{"formula": "HF2⁻ attack on Si(SiH3)2(OH)-H (a cluster representing silicon) with Si–H cleavage in water", "case": "3 further explicit waters, etchant at 1 mol/L, associative path", "xc": "PBE0-D3(BJ)/SMD//B3LYP-D4", "remark": "this method missed its lab check; the change with temperature is unreliable", "log10 of the Eyring rate per bond in s⁻¹ (80 °C, 1 mol/L of etchant)": 2.7}
{"formula": "the aqueous oxidation of the Si-Si bond of Si(OH)3-SiH3 (a cluster model of silicon) by H2O2", "case": "1 further explicit water, etchant at 1 mol/L, multistep oxidation", "xc": "r2SCAN-D4/SMD//B3LYP-D4", "remark": "this method missed its lab check; the change with temperature is unreliable", "log10 of the Eyring rate per bond in s⁻¹ (80 °C, 1 mol/L of etchant)": -2.3}
{"formula": "neutral aqueous hydrolysis of the Si–N linkage in a Si(OSiH3)3-NHSiH3 cluster representing silicon oxynitride", "case": "3 further explicit waters, in pure water, associative path", "xc": "PBE0-D3(BJ)/SMD//B3LYP-D4", "remark": "this method missed its lab check; the change with temperature is unreliable; ωB97M-V's Si-N barriers are far below those from measured etch rates", "log10 of the Eyring rate per bond in s⁻¹ (80 °C, in pure water)": -0.3, "log10 of the Eyring rate per bond in s⁻¹ (160 °C, in pure water)": 0.3}
{"formula": "aqueous cleavage of the Si-Si bond of SiH-Si under the dimer of a nine-atom cage cut from Si(100) and capped with H (a cluster model of silicon) by HF", "case": "3 further explicit waters, etchant at 1 mol/L, direct path with no adduct", "xc": "r2SCAN-D4/SMD//B3LYP-D4", "remark": "this method missed its lab check; the change with temperature is unreliable; rough, as its top isn't a saddle", "log10 of the Eyring rate per bond in s⁻¹ (80 °C, 1 mol/L of etchant)": -5.6}